Calculated properties

crystal & case & theory & remark & result \\
\hline
reaction CoOCl(g) + e⁻ → CoCl⁺(g) + O⁻(g) + e⁻ & - & r²SCAN-D4//ωB97X-D3(BJ) & not checked against measurements & thermochemical threshold at 0 K 12.00 eV \\
anatase (TiO$_2$) & Al substitutional on Ti neighboring a F substitutional on O, charge 0, atom: Al with 5 O at 1.85 to 1.90 Å and 1 F at 1.91 Å, part of the defect & HSE06 ΔSCF on r²SCAN geometries & such values missed their lab check, which had only other elements & Al 2p BE shift referenced to the aluminum-on-titanium defect with charge -1 0.26 eV \\
bond breaking in a free LiH molecule to give neutral Li and H atoms & - & ωB97M-V//ωB97X-D3(BJ) & not checked against measurements & dissociation energy at 0 K 2.50 eV \\
β-Si$_3$N$_4$(0001) with Cl and NH coverages of 6.0 and 6.0 nm⁻² & reaction Cl* + aniline → NHPh* + HCl, 1.50 nm² cell & optB88-vdW//r²SCAN+rVV10 & not checked against measurements & energy change of reaction from isolated reactants to adsorbed products -0.05 eV; net reaction energy with reactants and products at infinite separation 0.29 eV; net reaction energy with reactants and products at infinite separation and the surface annealed 0.18 eV; product desorption energy 0.34 eV \\
N(CH$_3$)$_2$/MoSi$_2$(10$\bar{1}$1) (hexagonal phase, Si termination) & - & rev-vdW-DF2 & - & minimum adsorbate–surface N–Si distance 1.89 Å; internal C-H bond length of the adsorbate 1.10 Å; max. C-N bond length (adsorbate) 1.49 Å \\
amorphous 2:3:1 indium-gallium-zinc oxide & In atom (neighbours O at 2.11, 2.12, 2.14, 2.21, 2.31 and 2.40 Å; nearest metal Ga at 2.94 Å; 2.97 Å from the defect) at interstitial H (charge 0; as H on metal; nearest metals Zn at 1.9 Å, Zn at 1.9 Å, In at 2.8 Å, In at 3.0 Å and Ga at 3.2 Å) & r²SCAN & a learned potential made the glass; this form is never the stable one in HSE06 & s-orbital spin population in the atom's PAW sphere -0.001 electrons; p component of the local spin magnetization in the PAW sphere -0.002 electrons; net spin of d character in the atom's projector augmented-wave sphere 0.000 electrons \\
CH$_3$N* → CH$_2$N* + H* on the Al-terminated Al$_3$Ta(110) surface & - & rev-vdW-DF2 & - & TS C···H distance (bond cleavage) 1.77 Å; absolute value of the transition-state imaginary frequency, frozen slab 738 cm^-1; net adsorbate charge at the transition state from Bader analysis -1.79 e; zero-point energy correction to the forward activation energy -0.21 eV \\
OH-terminated amorphous SiO$_2$ (4.1 OH nm⁻²) & reaction AlMe2(OiPr) → AlC4H10O* + CH3* (AlMe2(OiPr) = isopropoxodimethylaluminium), 1.45 nm² cell & ωB97M-V//r²SCAN+rVV10 & r2SCAN+rVV10 missed its lab check on barriers; one patch of a glass that a learned potential made; the adsorbed and transition states count from slightly different forms of the surface; the slab has a lower form & energy barrier with respect to the adsorbed state 3.56 eV \\
In-Zn-O in the amorphous phase (In:Zn at. ratio 1:3) & Zn atom (bonded to 5 O; to 4 O without the defect; 2.09 Å from the defect) at an O vacancy (charge +2; the missing O was bonded to 1 In and 3 Zn; nearest metals Zn at 2.1 Å, In at 2.2 Å, Zn at 2.3 Å, Zn at 2.4 Å and In at 3.4 Å) & LAK on r²SCAN geometries & such values missed their lab check; a learned potential made the glass; includes a lasting rearrangement of the glass & ⁶⁷Zn NMR quadrupolar coupling parameter C_Q -23.5 MHz \\
In-Ga-O in the amorphous phase (In:Ga at. ratio 3:1) & O atom (neighbours Ga at 1.85 Å (which has 5 O), Ga at 1.92 Å (5 O), In at 2.19 Å (6 O)), defect-free, quenched sample 4, 1 eV broadening, energy scale calibrated to ZnO's measured peak & r²SCAN with a full core hole & such values missed their lab check; a learned potential made the glass & O K-edge absorption onset at a cross section of 0.25 Mb 532.37 eV; spectral centroid E$_c$ of the oxygen K-edge absorption in the range 528 to 548 eV 538.87 eV; O K-edge XAS peak position (1st of 3 peaks) 534.9 eV; E$_{peak}$ (O K-edge XAS, 2nd of 3 peaks) 538.4 eV; energy of the 3rd of 3 absorption maxima at the oxygen K edge 546.1 eV \\
gaseous Sc(acac)3 & acac: acetylacetonato & PBE0-D3(BJ) & - & dipole moment 0.04 D; HOMO eigenvalue -6.43 eV; calculated HOMO/LUMO gap, ΔE$_H$-L 5.08 eV; ZPE correction to the electronic energy 887.8 kJ mol⁻¹; molar entropy under standard conditions of pressure, 298 K 724 J/(mol K); harmonic IR peak position of the most intense band 1652 cm^-1 \\
H interstitial near the amorphous HfO$_2$/monolayer WS$_2$ interface & 0.4 Å into the monolayer WS2 from interface 2, bonded to 1 O at charge +1, bonded to 1 Hf at charge -1 & HISS & one site in one model; shallow levels aren't counted & q (stable for all E$_F$ in the 1L-WS$_2$ gap) 1 e \\